Simulation summary

Formula; System; Method; Remark; Passivation reaction energy (negative if exothermic) exchanging atoms with H2 molecules and O2 molecules (Fermi level at mid-gap of monolayer MoS2) [eV]; Passivation reaction energy (negative if exothermic) from H2O (Fermi level at mid-gap of monolayer MoS2) [eV]
O vacancy with added H and OH near the interface of amorphous SiO2 on monolayer MoS2; d_int = 1.8 Å (in a-SiO₂, from interface #1); HSE06+D3(BJ); "one site in one model; a lower structure may be missing; not checked against measurements"; -5.45; -2.83